Na4BrF3 (space group Pm-3m, #221) by r2SCAN meta-GGA (remark: doubtful: it includes the strain energy of another functional's geometry) -> excess enthalpy over a mechanical mixture of Fm-3m NaF and Fm-3m NaBr 226.2 meV per atom
Na2BrF (space group P4/mmm, #123) by PET-OMAD-S (machine-learned potential) (remark: doubtful: the cell and its end members may not have kept one structure) -> excess enthalpy over a mechanical mixture of Fm-3m NaF and Fm-3m NaBr 197.8 meV per atom